Relaxed structures from a DFT study of interstitial H near the interface of Al2O3 on As-terminated GaAs(001)

They can include metastable forms and reference structures, such as a clean host or a free molecule. Learned potentials proposed many of the starting structures, and made any amorphous part.

A periodic cell (Al56As56Ga48H5O78, charge +1), relaxed in r2SCAN:
243
Lattice="11.3358 0 0 0 11.3358 0 -0.0883 -0.3394 31.3893" pbc="T T T"
As 9.602 3.56 0.128
As 0.849 0.424 0.344
As 3.638 3.542 0.28
As 1.115 6.541 0.268
As 7.565 7.397 0.27
H 0.05 5.492 0.536
As 10.321 10.035 0.545
As 4.843 10.185 0.719
As 6.566 0.608 0.907
Ga 8.595 5.379 1.467
Ga 11.138 2.596 1.702
Ga 2.712 5.307 1.7
Ga 5.399 2.705 1.765
Ga 0.048 8.112 1.808
Ga 5.899 8.235 1.872
Ga 2.765 11.066 1.884
Ga 8.581 10.964 2.077
As 7.072 4.026 3.011
As 4.252 6.774 3.039
As 1.334 3.898 3.179
As 9.865 6.742 3.152
As 1.448 9.53 3.24
As 4.131 1.205 3.287
As 9.931 1.183 3.308
As 7.149 9.573 3.455
Ga 5.648 5.364 4.517
Ga 8.413 2.615 4.59
Ga 11.282 5.335 4.591
Ga 2.882 8.115 4.613
Ga 0.009 11.002 4.649
Ga 2.721 2.574 4.705
Ga 8.548 8.089 4.743
Ga 5.609 11.07 4.674
As 7.053 1.155 6.032
As 4.23 3.986 6.011
As 9.86 3.958 6.041
As 1.41 6.729 6.006
As 4.221 9.592 6.044
As 1.379 1.085 6.09
As 7.032 6.714 6.056
As 9.943 9.584 6.071
Ga 5.625 2.555 7.448
Ga 8.482 11.027 7.442
Ga 11.271 2.509 7.465
Ga 8.455 5.334 7.493
Ga 2.813 5.353 7.472
Ga 0.023 8.156 7.458
Ga 5.647 8.184 7.462
Ga 2.81 11.002 7.493
As 4.239 1.112 8.865
As 9.878 1.091 8.891
As 1.381 3.917 8.865
As 7.041 3.923 8.898
As 4.224 6.781 8.884
As 9.902 6.765 8.859
As 1.401 9.567 8.891
As 7.069 9.603 8.863
Ga 2.806 2.506 10.295
Ga 8.455 2.504 10.314
Ga 11.292 5.33 10.285
Ga 5.643 5.368 10.3
Ga 2.809 8.172 10.329
Ga 8.485 8.172 10.286
Ga 5.666 11.04 10.287
Ga 11.295 10.97 10.29
As 1.389 1.05 11.673
As 4.227 3.955 11.697
As 9.839 3.959 11.711
As 1.381 6.719 11.712
As 7.084 6.754 11.725
As 4.24 9.627 11.688
As 9.866 9.573 11.73
As 7.082 1.082 11.751
Ga 11.248 2.459 13.011
Ga 5.681 2.578 13.103
Ga 11.256 8.095 13.109
Ga 5.679 8.229 13.075
Ga 2.83 11.019 13.138
Ga 2.796 5.32 13.159
Ga 8.444 5.34 13.24
Ga 8.486 10.988 13.21
As 1.355 3.775 14.433
As 9.948 1.098 14.539
As 4.254 1.2 14.486
As 4.286 6.819 14.493
As 1.376 9.503 14.453
As 7.032 9.549 14.613
As 7.031 3.896 14.683
As 9.903 6.735 14.664
Ga 11.223 5.041 15.902
Ga 2.82 8.18 15.91
Ga 0.108 10.981 15.899
Ga 5.652 11.136 15.902
Ga 2.792 2.503 15.994
Ga 5.479 5.315 16.019
Ga 8.532 2.436 16.081
Ga 8.532 8.229 16.116
As 1.91 6.071 17.01
As 9.577 10.147 17.142
As 3.695 10.197 17.146
As 1.845 0.611 17.401
As 3.693 4.353 17.44
As 7.036 1.019 17.548
As 10.13 3.587 17.5
As 7.049 6.687 17.497
H 5.938 2.101 17.736
H 1.42 6.302 18.427
Al 8.7 5.207 18.577
Al 10.044 9.823 19.401
Al 4.242 10.243 19.487
O 9.738 6.103 19.688
Al 6.402 7.38 19.716
O 10.907 8.316 19.964
O 5.072 8.72 20.022
O 5.304 0.27 20.09
O 8.184 4.329 20.145
O 8.417 10.12 20.121
Al 7.268 0.116 20.248
O 2.241 7.481 20.239
O 2.579 10.295 20.179
O 2.725 1.976 20.262
Al 1.483 0.555 20.39
O 5.471 3.228 20.414
Al 1.2 9.058 20.39
O 0.062 10.638 20.42
O 5.136 6.242 20.454
O 8.259 1.587 20.553
Al 4.439 1.773 20.567
O 0.262 1.946 20.605
O 0.356 4.619 20.619
Al 3.949 7.537 20.703
Al 7.241 3.053 20.787
O 2.84 4.673 20.805
Al 1.545 5.902 20.779
O 7.751 7.73 20.79
Al 1.535 3.256 20.919
Al 9.888 4.743 20.909
Al 9.598 7.406 20.917
Al 4.59 4.681 21.116
Al 9.983 1.647 21.266
Al 7.879 9.234 21.837
O 9.698 3.253 22.059
O 7.194 10.909 22.103
O 9.753 6.035 22.171
O 9.608 8.89 22.154
O 1.073 9.042 22.171
O 1.776 0.597 22.283
O 4.391 1.681 22.344
O 3.773 7.703 22.443
Al 10.943 10.106 22.364
O 10.148 0.392 22.492
O 1.332 6.356 22.512
O 7.003 2.897 22.571
O 4.838 4.506 22.843
O 1.485 3.427 22.879
Al 3.401 0.379 23.035
Al 2.079 7.904 23.019
O 4.129 10.225 23.019
O 6.692 8.51 23.159
Al 4.95 8.792 23.261
Al 5.441 2.615 23.415
Al 8.559 3.047 23.393
Al 1.342 1.785 23.545
Al 7.485 0.209 23.735
Al 1.321 5.037 23.69
Al 9.555 5.902 23.892
O 8.62 1.534 24.213
O 11.193 10.312 24.187
O 5.992 0.915 24.367
O 8.501 4.484 24.366
Al 10.028 0.391 24.454
O 2.723 1.134 24.517
O 8.768 7.357 24.455
O 8.649 10.409 24.548
O -0.047 1.781 24.584
Al 4.608 5.048 24.576
O 2.763 5.581 24.595
O 11.11 5.304 24.659
O 2.062 8.478 24.682
Al 6.754 7.641 24.794
O 4.996 3.316 24.94
O 4.94 8.213 24.934
O 6.295 5.911 25.016
Al 9.124 8.875 25.305
Al 0.772 9.51 25.404
Al 7.513 4.872 25.829
Al 3.507 8.959 25.795
Al 5.594 0.345 25.996
O 4.222 10.575 25.991
Al 2.83 0.522 26.198
O 7.572 8.512 26.225
Al -0.031 1.973 26.332
O 10.712 8.744 26.296
Al 2.73 5.994 26.386
O 1.855 10.37 26.418
O 10.283 0.545 26.55
O 4.157 5.011 26.489
Al 10.831 5.047 26.488
O 9.02 5.573 26.61
Al 4.784 3.377 26.702
O 4.45 1.521 26.848
O 6.97 0.037 26.934
O 1.653 1.862 26.88
O 6.582 3.819 26.976
O 1.14 5.542 26.985
O 3.16 7.65 26.963
O 10.623 3.394 27.056
Al 7.682 8.369 27.942
Al 11.088 8.658 28.117
Al 10.196 0.201 28.267
O 3.753 3.174 28.437
Al 8.832 5.669 28.382
O 7.386 6.699 28.431
Al 2.002 2.514 28.516
O 9.366 8.536 28.62
Al 6.919 0.075 28.65
O 10.543 5.5 28.704
O 1.027 7.597 28.672
O 0.157 10.33 28.661
Al 4.475 1.369 28.76
Al 6.832 3.559 28.753
Al 2.944 7.69 28.758
O 8.5 4.024 28.892
Al 1.036 5.714 28.932
O 5.135 -0.261 28.997
O 6.233 1.922 28.991
O 8.711 -0.14 29.143
O 2.671 0.913 29.058
O 10.843 1.689 29.06
Al 10.458 3.591 29.126
O 1.015 3.815 29.149
O 2.895 5.864 29.075
O 7.003 9.428 29.199
O 4.801 7.739 29.304
O 2.946 9.425 29.341
O 5.688 4.849 29.413
Al 1.754 10.741 29.523
Al 3.94 4.518 29.684
Al 6.115 6.573 29.729
Al 4.78 9.506 29.724
H 11.022 1.455 30.004
Al 8.684 9.556 30.035
H 6.849 0.438 30.838

A periodic cell (Al56As56Ga48H5O78, charge -1), relaxed in r2SCAN:
243
Lattice="11.3358 0 0 0 11.3358 0 -0.0883 -0.3394 31.3893" pbc="T T T"
As 9.648 3.415 0.034
As 3.69 3.566 0.262
As 1.084 6.512 0.25
As 7.439 7.128 0.345
As 1.414 0.813 0.353
H 0.042 5.428 0.473
As 9.997 9.846 0.545
H 0.232 11.102 0.533
As 4.913 10.113 0.723
As 6.569 0.582 0.928
Ga 8.523 5.174 1.402
Ga 11.25 2.514 1.584
Ga 2.696 5.282 1.681
Ga 11.219 8.06 1.719
Ga 5.399 2.662 1.76
Ga 5.885 8.129 1.885
Ga 2.894 11.049 1.9
Ga 8.511 10.87 2.095
As 7.076 3.919 3.05
As 9.812 6.614 3.118
As 4.207 6.73 3.068
As 1.407 9.491 3.126
As 9.951 1.119 3.228
As 1.329 3.854 3.162
As 4.202 1.157 3.343
As 7.094 9.492 3.492
Ga 5.636 5.312 4.5
Ga 8.453 2.51 4.568
Ga 11.262 5.28 4.561
Ga 2.805 8.096 4.567
Ga 0.011 10.951 4.574
Ga 2.719 2.524 4.68
Ga 8.545 8.009 4.708
Ga 5.619 11.006 4.722
As 4.224 3.933 6.011
As 9.858 3.895 6.037
As 1.382 6.684 5.995
As 4.173 9.54 6.043
As 9.946 9.53 6.033
As 1.364 1.03 6.065
As 7.082 1.091 6.055
As 7.02 6.66 6.055
Ga 5.629 2.503 7.433
Ga 11.269 2.455 7.446
Ga 2.803 5.315 7.448
Ga 0.006 8.113 7.436
Ga 5.623 8.136 7.438
Ga 8.498 10.96 7.433
Ga 8.447 5.277 7.475
Ga 2.788 10.962 7.48
As 9.88 1.04 8.892
As 4.229 1.07 8.859
As 1.374 3.875 8.856
As 7.032 3.878 8.899
As 4.21 6.737 8.881
As 9.887 6.723 8.852
As 1.38 9.526 8.889
As 7.058 9.552 8.853
Ga 2.801 2.472 10.282
Ga 8.453 2.46 10.301
Ga 5.635 5.33 10.291
Ga 11.284 5.293 10.268
Ga 2.798 8.137 10.316
Ga 8.472 8.13 10.276
Ga 11.289 10.931 10.291
Ga 5.661 11 10.27
As 1.384 1.018 11.672
As 7.073 1.046 11.746
As 4.217 3.923 11.698
As 9.831 3.926 11.705
As 1.369 6.686 11.708
As 7.072 6.72 11.727
As 9.852 9.537 11.732
As 4.232 9.592 11.683
Ga 11.243 2.432 13.004
Ga 5.677 2.549 13.095
Ga 11.248 8.065 13.107
Ga 5.672 8.201 13.073
Ga 2.827 10.99 13.131
Ga 2.787 5.295 13.154
Ga 8.439 5.312 13.233
Ga 8.478 10.96 13.207
As 1.343 3.755 14.434
As 9.939 1.078 14.537
As 4.25 1.174 14.48
As 4.275 6.798 14.497
As 1.37 9.478 14.454
As 7.021 9.527 14.616
As 7.023 3.875 14.68
As 9.893 6.712 14.668
Ga 11.215 5.022 15.908
Ga 2.817 8.165 15.918
Ga 0.102 10.965 15.896
Ga 5.645 11.119 15.906
Ga 2.786 2.481 15.981
Ga 5.475 5.296 16.02
Ga 8.523 2.421 16.078
Ga 8.524 8.213 16.12
As 1.91 6.049 17.014
As 9.572 10.132 17.143
As 3.687 10.189 17.161
As 1.839 0.605 17.391
As 3.691 4.325 17.437
As 7.031 1.008 17.544
As 10.106 3.584 17.508
As 7.033 6.684 17.505
H 5.934 2.094 17.72
H 1.43 6.278 18.434
Al 8.688 5.215 18.594
Al 10.03 9.85 19.416
Al 4.228 10.275 19.51
O 9.731 6.12 19.69
Al 6.384 7.405 19.721
O 10.894 8.338 19.961
O 5.059 8.747 20.024
O 5.294 0.305 20.094
O 8.398 10.146 20.116
O 8.172 4.354 20.161
O 2.225 7.504 20.237
O 2.563 10.324 20.189
Al 7.258 0.142 20.279
O 2.709 1.997 20.271
Al 1.464 0.581 20.429
O 5.466 3.26 20.422
O 5.112 6.272 20.445
Al 1.18 9.085 20.402
O 0.052 10.664 20.413
O 8.242 1.618 20.561
Al 4.426 1.809 20.578
O 0.244 1.974 20.614
O 0.345 4.641 20.633
Al 3.931 7.569 20.712
Al 7.232 3.083 20.821
O 2.83 4.691 20.812
Al 1.537 5.922 20.793
O 7.738 7.756 20.785
Al 9.877 4.769 20.931
Al 9.586 7.431 20.918
Al 1.52 3.276 20.958
Al 4.581 4.713 21.13
Al 9.97 1.671 21.292
Al 7.862 9.252 21.854
O 9.683 3.281 22.072
O 9.595 8.916 22.143
O 7.196 10.935 22.112
O 9.734 6.071 22.175
O 1.051 9.065 22.178
O 1.754 0.638 22.3
O 4.379 1.723 22.348
O 3.753 7.737 22.446
Al 10.919 10.135 22.4
O 10.124 0.411 22.498
O 1.319 6.381 22.514
O 7 2.925 22.597
O 4.845 4.569 22.842
O 1.469 3.456 22.906
O 4.149 10.271 22.926
Al 3.391 0.408 23.032
Al 2.06 7.926 23.035
O 6.671 8.537 23.152
Al 4.93 8.833 23.263
Al 5.44 2.616 23.447
Al 8.562 3.078 23.428
Al 1.332 1.812 23.606
Al 7.506 0.236 23.747
Al 1.305 5.076 23.719
Al 9.54 5.959 23.904
O 8.623 1.561 24.238
O 11.189 10.341 24.2
O 6 0.953 24.349
O 8.493 4.535 24.362
O 8.756 7.42 24.45
O 2.736 1.135 24.512
Al 10.032 0.42 24.562
O -0.061 1.809 24.628
Al 4.598 5.089 24.578
O 2.757 5.64 24.59
O 8.642 10.425 24.561
O 11.098 5.399 24.658
O 2.056 8.523 24.681
Al 6.736 7.688 24.807
O 4.929 3.349 24.931
O 4.922 8.271 24.934
O 6.285 5.958 25.004
Al 9.114 8.906 25.357
Al 0.768 9.547 25.423
Al 7.504 4.925 25.829
Al 3.483 9.027 25.817
Al 5.601 0.387 25.987
O 4.234 10.622 25.966
Al 2.839 0.586 26.227
O 7.551 8.531 26.25
O 10.723 8.773 26.313
Al -0.05 2.001 26.428
Al 2.736 6.052 26.393
O 1.885 10.391 26.418
O 10.29 0.505 26.516
O 4.165 5.074 26.475
Al 10.818 5.155 26.508
O 8.98 5.665 26.605
Al 4.736 3.418 26.709
O 4.48 1.56 26.813
O 1.698 1.964 26.76
O 6.984 0.074 26.906
O 6.571 3.838 26.921
O 10.576 3.497 26.952
O 1.142 5.631 26.964
O 3.165 7.707 26.968
Al 7.675 8.392 27.974
Al 11.101 8.71 28.151
Al 10.319 0.306 28.301
O 3.728 3.177 28.405
Al 8.829 5.684 28.391
Al 1.769 2.415 28.513
O 7.401 6.736 28.496
Al 6.938 0.167 28.624
O 10.55 5.546 28.637
O 9.366 8.623 28.591
Al 4.459 1.423 28.714
O 11.205 1.784 28.662
Al 6.829 3.587 28.699
O 1.043 7.647 28.691
O 0.199 10.359 28.734
Al 2.97 7.733 28.768
O 2.692 0.884 28.859
O 8.492 4.041 28.864
Al 1.045 5.764 28.925
O 5.151 -0.203 28.997
O 6.247 1.955 28.956
O 8.766 -0.003 29.1
Al 10.537 3.541 29.06
O 1.054 3.911 29.127
O 2.911 5.914 29.057
O 7.027 9.514 29.191
O 5.653 4.848 29.305
O 4.842 7.784 29.274
O 2.982 9.455 29.363
Al 1.817 10.799 29.535
Al 3.912 4.512 29.624
Al 6.074 6.538 29.745
Al 4.826 9.549 29.712
Al 8.703 9.703 29.963
H 6.917 0.386 30.872

A periodic cell (Al56As56Ga48H5O78, charge -1), relaxed in r2SCAN:
243
Lattice="11.3358 0 0 0 11.3358 0 -0.0883 -0.3394 31.3893" pbc="T T T"
As 9.611 3.411 0.038
H 2.482 1.944 0.141
As 1.069 6.515 0.246
As 3.851 3.741 0.305
As 7.461 7.171 0.326
As 1.413 0.84 0.364
H 0.029 5.437 0.493
As 10.225 10.071 0.492
As 4.887 10.121 0.732
As 6.57 0.571 0.92
Ga 8.537 5.205 1.398
Ga 11.162 2.435 1.603
Ga 2.676 5.317 1.709
Ga 11.192 8.129 1.658
Ga 5.449 2.66 1.793
Ga 5.882 8.134 1.877
Ga 2.858 11.027 1.935
Ga 8.556 10.846 2.034
As 1.303 3.833 3.131
As 7.097 3.949 3.066
As 9.827 6.653 3.095
As 4.205 6.753 3.083
As 1.393 9.477 3.146
As 9.902 1.105 3.268
As 4.186 1.171 3.334
As 7.115 9.504 3.457
Ga 5.634 5.327 4.505
Ga 11.27 5.295 4.532
Ga 8.447 2.537 4.595
Ga 2.814 8.114 4.586
Ga 0.007 10.953 4.584
Ga 2.706 2.543 4.673
Ga 8.546 8.019 4.695
Ga 5.633 11.022 4.694
As 4.218 3.942 6.007
As 9.87 3.922 6.035
As 1.382 6.69 5.991
As 9.939 9.535 6.037
As 4.19 9.563 6.038
As 1.362 1.042 6.063
As 7.073 1.104 6.056
As 7.024 6.677 6.052
Ga 5.62 2.513 7.432
Ga 11.27 2.47 7.443
Ga 2.8 5.324 7.446
Ga 0.004 8.118 7.433
Ga 5.628 8.151 7.436
Ga 8.495 10.971 7.431
Ga 8.45 5.293 7.472
Ga 2.793 10.977 7.474
As 4.226 1.081 8.862
As 9.879 1.053 8.885
As 1.375 3.884 8.857
As 7.032 3.888 8.891
As 4.211 6.748 8.875
As 9.888 6.732 8.855
As 1.384 9.534 8.879
As 7.059 9.564 8.855
Ga 2.8 2.481 10.285
Ga 8.451 2.469 10.296
Ga 5.635 5.339 10.284
Ga 11.284 5.3 10.267
Ga 2.798 8.146 10.31
Ga 8.473 8.14 10.275
Ga 11.29 10.939 10.281
Ga 5.659 11.009 10.27
As 1.382 1.023 11.669
As 7.074 1.055 11.744
As 4.219 3.932 11.694
As 9.83 3.931 11.703
As 1.37 6.694 11.705
As 7.072 6.727 11.723
As 9.855 9.546 11.727
As 4.231 9.599 11.68
Ga 11.24 2.436 13.001
Ga 5.676 2.556 13.093
Ga 11.248 8.072 13.102
Ga 5.671 8.207 13.068
Ga 2.825 10.995 13.128
Ga 2.788 5.302 13.151
Ga 8.437 5.317 13.229
Ga 8.478 10.966 13.203
As 1.342 3.759 14.428
As 9.938 1.081 14.535
As 4.249 1.179 14.477
As 4.276 6.803 14.493
As 1.369 9.483 14.451
As 7.021 9.531 14.612
As 7.023 3.88 14.677
As 9.892 6.717 14.662
Ga 11.213 5.025 15.901
Ga 2.817 8.169 15.912
Ga 0.101 10.967 15.894
Ga 5.646 11.125 15.901
Ga 2.784 2.486 15.978
Ga 5.474 5.301 16.016
Ga 8.521 2.422 16.075
Ga 8.523 8.215 16.116
As 1.906 6.055 17.007
As 9.572 10.132 17.141
As 3.688 10.191 17.154
As 1.839 0.606 17.389
As 3.687 4.332 17.431
As 7.026 1.015 17.541
As 10.109 3.583 17.501
As 7.036 6.681 17.502
H 5.929 2.102 17.714
H 1.425 6.285 18.426
Al 8.688 5.206 18.59
Al 10.028 9.838 19.411
Al 4.229 10.261 19.503
O 9.729 6.108 19.689
Al 6.384 7.393 19.718
O 10.891 8.326 19.956
O 5.058 8.733 20.018
O 5.296 0.29 20.091
O 8.396 10.131 20.113
O 8.172 4.34 20.155
O 2.224 7.49 20.234
O 2.563 10.309 20.18
Al 7.257 0.126 20.28
O 2.711 1.985 20.265
Al 1.464 0.568 20.416
O 5.466 3.247 20.418
O 5.114 6.258 20.442
Al 1.179 9.072 20.395
O 0.052 10.651 20.407
O 8.242 1.603 20.558
Al 4.428 1.795 20.573
O 0.244 1.961 20.607
O 0.345 4.628 20.626
Al 3.93 7.554 20.707
Al 7.232 3.069 20.816
O 2.831 4.678 20.808
Al 1.538 5.908 20.789
O 7.736 7.742 20.786
Al 9.877 4.756 20.927
Al 9.585 7.418 20.917
Al 1.52 3.263 20.951
Al 4.582 4.699 21.129
Al 9.971 1.657 21.286
Al 7.861 9.236 21.857
O 9.683 3.266 22.066
O 9.596 8.902 22.142
O 7.196 10.92 22.111
O 9.734 6.057 22.172
O 1.052 9.051 22.171
O 1.755 0.621 22.288
O 4.381 1.704 22.343
O 3.753 7.72 22.441
Al 10.921 10.121 22.395
O 10.127 0.398 22.493
O 1.32 6.364 22.51
O 7 2.908 22.593
O 4.845 4.551 22.842
O 1.468 3.44 22.898
O 4.147 10.251 22.921
Al 3.39 0.39 23.021
Al 2.059 7.91 23.026
O 6.67 8.523 23.155
Al 4.929 8.814 23.262
Al 5.439 2.599 23.444
Al 8.562 3.061 23.422
Al 1.329 1.794 23.591
Al 7.506 0.221 23.746
Al 1.304 5.06 23.715
Al 9.538 5.943 23.901
O 8.625 1.545 24.233
O 11.193 10.328 24.195
O 6.002 0.939 24.351
O 8.491 4.518 24.356
O 8.75 7.402 24.449
O 2.733 1.12 24.499
Al 10.033 0.403 24.558
O -0.056 1.791 24.623
Al 4.594 5.068 24.579
O 2.756 5.616 24.592
O 8.644 10.408 24.558
O 11.096 5.38 24.653
O 2.05 8.497 24.674
Al 6.731 7.67 24.812
O 4.915 3.324 24.927
O 4.917 8.247 24.932
O 6.282 5.937 25.007
Al 9.108 8.888 25.355
Al 0.765 9.524 25.416
Al 7.504 4.901 25.825
Al 3.476 9.008 25.811
O 4.236 10.601 25.946
Al 5.601 0.366 25.986
Al 2.841 0.558 26.203
O 7.551 8.516 26.255
O 10.719 8.753 26.305
Al -0.046 1.979 26.42
Al 2.734 6.03 26.398
O 1.896 10.361 26.404
O 10.288 0.49 26.511
O 4.162 5.048 26.479
Al 10.818 5.131 26.502
O 8.982 5.64 26.599
Al 4.733 3.39 26.707
O 4.466 1.53 26.814
O 1.7 1.917 26.773
O 6.98 0.047 26.909
O 10.585 3.473 26.946
O 6.572 3.803 26.907
O 1.137 5.608 26.963
O 3.162 7.688 26.963
Al 7.684 8.39 27.984
Al 11.097 8.69 28.143
Al 10.311 0.29 28.297
O 3.731 3.154 28.411
Al 8.828 5.667 28.385
Al 1.752 2.385 28.52
O 7.408 6.728 28.488
Al 6.937 0.131 28.628
O 10.547 5.521 28.641
O 9.372 8.604 28.601
Al 4.45 1.397 28.715
O 11.199 1.765 28.674
Al 6.831 3.56 28.688
O 1.037 7.626 28.684
O 0.198 10.342 28.703
Al 2.959 7.718 28.762
O 2.677 0.875 28.933
O 8.493 4.019 28.85
Al 1.039 5.742 28.929
O 5.14 -0.232 28.986
O 6.237 1.931 28.953
O 2.906 5.899 29.038
O 8.764 -0.018 29.097
Al 10.529 3.523 29.068
O 1.052 3.887 29.136
O 7.043 9.505 29.211
O 5.67 4.846 29.27
O 4.835 7.772 29.276
O 2.961 9.435 29.372
Al 3.931 4.518 29.588
Al 1.778 10.763 29.557
Al 6.083 6.534 29.737
Al 4.8 9.534 29.724
Al 8.729 9.687 29.994
H 6.851 0.418 30.852

A periodic cell (Al56As56Ga48H5O78, charge +1), relaxed in r2SCAN:
243
Lattice="11.3358 0 0 0 11.3358 0 -0.0883 -0.3394 31.3893" pbc="T T T"
H 8.815 2.652 0.01
As 9.89 3.725 0.136
As 3.606 3.568 0.261
As 1.14 6.549 0.288
As 7.542 7.326 0.295
As 0.9 0.395 0.39
As 6.489 0.628 0.453
As 10.365 10.016 0.544
H 0.098 5.518 0.648
As 4.844 10.164 0.728
Ga 8.497 5.377 1.542
Ga 5.369 2.597 1.641
Ga 11.306 2.462 1.701
Ga 2.75 5.309 1.706
H 7.264 0.501 1.798
Ga 0.074 8.08 1.841
Ga 5.909 8.205 1.858
Ga 2.78 11.006 1.907
Ga 8.807 10.789 2.267
As 7.041 3.914 2.975
As 4.268 6.765 3.059
As 1.371 3.881 3.181
As 9.871 6.706 3.161
As 4.151 1.173 3.265
As 1.465 9.49 3.279
As 9.999 1.195 3.354
As 7.145 9.533 3.464
Ga 5.663 5.32 4.495
Ga 8.411 2.591 4.603
Ga 11.29 5.292 4.597
Ga 2.897 8.078 4.646
Ga 2.759 2.543 4.693
Ga 0.062 10.971 4.694
Ga 5.618 11.067 4.668
Ga 8.562 8.048 4.759
As 7.069 1.124 6.04
As 9.866 3.931 6.048
As 4.25 3.958 6.009
As 1.417 6.689 6.015
As 4.243 9.573 6.045
As 1.417 1.074 6.107
As 7.037 6.672 6.051
As 9.955 9.558 6.078
Ga 5.641 2.533 7.452
Ga 11.285 2.484 7.472
Ga 2.828 5.321 7.477
Ga 8.467 5.311 7.502
Ga 0.036 8.127 7.465
Ga 5.659 8.155 7.46
Ga 2.837 10.978 7.506
Ga 8.495 10.999 7.455
As 4.258 1.094 8.872
As 9.89 1.068 8.893
As 1.393 3.893 8.869
As 7.052 3.902 8.901
As 9.912 6.744 8.864
As 4.233 6.758 8.882
As 1.414 9.545 8.889
As 7.079 9.574 8.864
Ga 2.818 2.485 10.302
Ga 8.468 2.484 10.317
Ga 11.304 5.311 10.289
Ga 5.653 5.35 10.303
Ga 2.82 8.151 10.331
Ga 8.496 8.152 10.293
Ga -0.028 10.949 10.293
Ga 5.68 11.018 10.293
As 1.399 1.031 11.672
As 4.235 3.941 11.696
As 9.848 3.944 11.709
As 1.389 6.703 11.711
As 7.091 6.738 11.725
As 4.248 9.609 11.686
As 9.876 9.557 11.73
As 7.094 1.064 11.75
Ga 11.257 2.444 13.009
Ga 5.691 2.564 13.101
Ga 11.265 8.08 13.112
Ga 5.687 8.216 13.077
Ga 2.838 11.002 13.139
Ga 2.805 5.308 13.161
Ga 8.453 5.328 13.241
Ga 8.497 10.974 13.213
As 1.36 3.765 14.428
As 9.955 1.088 14.535
As 4.262 1.187 14.476
As 4.29 6.81 14.491
As 1.383 9.489 14.452
As 7.038 9.539 14.611
As 7.037 3.887 14.676
As 9.908 6.725 14.663
Ga 11.228 5.03 15.901
Ga 2.83 8.173 15.915
Ga 0.113 10.971 15.896
Ga 5.66 11.13 15.899
Ga 2.799 2.491 15.982
Ga 5.486 5.308 16.015
Ga 8.535 2.426 16.076
Ga 8.536 8.221 16.119
As 1.919 6.059 17.003
As 9.575 10.146 17.134
As 3.701 10.195 17.144
As 1.851 0.61 17.385
As 3.702 4.338 17.43
As 7.037 1.022 17.537
As 10.126 3.584 17.495
As 7.042 6.689 17.491
H 5.939 2.109 17.708
H 1.433 6.288 18.421
Al 8.691 5.207 18.57
Al 10.034 9.843 19.401
Al 4.237 10.257 19.491
O 9.73 6.113 19.668
Al 6.39 7.392 19.711
O 10.897 8.33 19.949
O 5.064 8.731 20.014
O 5.302 0.285 20.084
O 8.178 4.336 20.136
O 8.406 10.133 20.113
O 2.234 7.498 20.223
O 2.571 10.312 20.171
Al 7.261 0.126 20.268
O 2.719 1.985 20.258
Al 1.472 0.568 20.4
O 5.468 3.243 20.411
O 5.124 6.254 20.442
Al 1.188 9.075 20.384
O 0.054 10.654 20.407
O 8.248 1.6 20.555
Al 4.435 1.789 20.565
O 0.251 1.96 20.597
O 0.347 4.63 20.605
Al 3.939 7.55 20.698
Al 7.235 3.067 20.798
O 2.833 4.684 20.792
Al 1.539 5.915 20.757
O 7.74 7.744 20.78
Al 1.526 3.267 20.918
Al 9.88 4.755 20.899
Al 9.587 7.421 20.895
Al 4.583 4.694 21.116
Al 9.977 1.658 21.274
Al 7.867 9.238 21.846
O 9.689 3.27 22.055
O 9.729 6.056 22.147
O 9.599 8.9 22.143
O 7.192 10.919 22.106
O 1.061 9.058 22.163
O 1.763 0.612 22.277
O 4.394 1.69 22.339
O 3.763 7.712 22.436
Al 10.928 10.12 22.375
O 10.139 0.404 22.495
O 1.319 6.372 22.483
O 6.999 2.908 22.58
O 4.834 4.526 22.838
O 1.473 3.438 22.87
Al 3.394 0.387 23.015
Al 2.066 7.913 23.007
O 4.126 10.235 22.98
O 6.679 8.521 23.162
Al 4.937 8.802 23.261
Al 5.438 2.609 23.432
Al 8.56 3.063 23.4
Al 1.335 1.796 23.555
Al 7.496 0.227 23.735
Al 1.306 5.056 23.663
Al 9.523 5.939 23.862
O 8.625 1.551 24.221
O 11.183 10.317 24.19
O 6.005 0.936 24.373
O 8.488 4.513 24.354
Al 10.031 0.407 24.511
O 2.733 1.136 24.492
O 8.749 7.386 24.458
O -0.044 1.796 24.602
Al 4.591 5.061 24.567
O 11.089 5.364 24.611
O 2.746 5.602 24.567
O 8.636 10.419 24.557
O 2.048 8.473 24.671
Al 6.734 7.667 24.813
O 4.953 3.328 24.94
O 4.922 8.236 24.936
O 6.275 5.934 25.012
Al 9.111 8.893 25.327
Al 0.767 9.511 25.398
Al 7.491 4.893 25.816
Al 3.482 9.002 25.796
Al 5.614 0.364 26.009
O 4.246 10.594 25.971
Al 2.848 0.542 26.174
Al 2.712 6.038 26.348
O 7.569 8.518 26.262
O 10.712 8.75 26.302
Al -0.027 1.974 26.374
Al 10.811 5.123 26.417
O 1.896 10.35 26.392
O 10.283 0.52 26.508
O 4.127 5.041 26.478
O 8.988 5.6 26.611
Al 4.718 3.39 26.709
O 4.454 1.524 26.837
O 1.692 1.866 26.82
O 1.107 5.63 26.942
O 6.973 0.073 26.977
O 10.621 3.475 26.951
O 6.553 3.841 26.956
O 3.149 7.68 26.956
Al 7.708 8.406 27.987
Al 11.09 8.697 28.119
Al 10.3 0.318 28.277
O 3.731 3.158 28.416
Al 8.824 5.639 28.387
O 7.423 6.731 28.49
Al 1.736 2.375 28.555
Al 6.919 0.149 28.697
Al 4.43 1.405 28.739
O 11.164 1.785 28.738
Al 6.805 3.572 28.719
O 10.532 5.504 28.699
O 1.016 7.624 28.687
Al 2.944 7.709 28.745
O 9.385 8.633 28.652
O 0.18 10.355 28.673
Al 10.549 3.55 28.947
O 8.493 3.988 28.903
Al 1.028 5.747 28.873
O 5.117 -0.225 29.025
O 6.217 1.947 29.013
O 8.782 0.028 29.149
O 2.648 0.9 29.071
O 1.051 3.904 29.116
O 2.885 5.903 29.072
O 7.065 9.52 29.22
O 4.826 7.777 29.282
O 5.655 4.859 29.387
O 2.932 9.429 29.357
Al 1.748 10.749 29.531
Al 3.89 4.5 29.616
Al 6.095 6.569 29.724
Al 4.75 9.534 29.728
Al 8.728 9.748 29.999
